Simulation summary

Ca2IrAuIn4 in Pm, No. 6 by r2SCAN+SOC -> D(E) averaged from about 0.4 eV below to about 0.4 eV above EF 0.420 states/eV per atom
Mo5Ge3C in P6_3/mcm, No. 193, point defect Va_C⁰, supercell size: 36 atoms by r²SCAN -> D(E) averaged from about 0.4 eV below to about 0.4 eV above EF 0.776 states/eV per atom